{"compound": "BaSrAl4", "space_group": "F-43m", "system": "neutral missing Al atom, 24-atom cell, from the pure elements", "method": "PET-MAD-S 1.6 (machine-learned potential)", "formation energy [eV]": 1.14}
{"compound": "Mn3Sn", "system": "film, in (10-10) orientation,, about 9 Å thick", "method": "HSEsol", "calculated band gap [eV]": 0.00}
{"compound": "K2NH5", "space_group": "Cm", "method": "DFT (PBEsol)", "remark": "doubtful", "electron effective mass [m_e]": 0.94}
{"compound": "L10 FeNi", "space_group": "P4/mmm", "system": "(110) slab, 8.7 Å film", "method": "PBEsol+SOC", "surface energy [J/m2]": 2.74}
{"compound": "In4GaAs2Sb3", "space_group": "I-4m2", "system": "neutral antisite In on the Sb sublattice (site 1 of 2), 30-atom cell", "method": "r2SCAN meta-GGA", "mean outward shift of the defect site's first shell of neighbours [Å]": -0.021, "largest shift of a host atom [Å]": 0.100}
{"compound": "Ni3PdCu8Si4", "space_group": "Immm", "method": "DFT (PBEsol)", "formation energy [eV/atom]": -0.25}
{"compound": "PtNi3Cu2Al4", "space_group": "P3m1", "system": "Ga replacing Al (next to 3 Al, 2 Ni and 3 Pt), 1 in 16", "method": "r2SCAN meta-GGA", "substitution energy [eV]": 0.43}
{"compound": "PtNi7Ge8", "space_group": "Cm", "system": "Fe substituting for Ni (site 4 of 5), 1 in 14", "method": "r2SCAN meta-GGA", "density of states within about 0.4 eV of the Fermi level [states/eV per atom]": 0.310}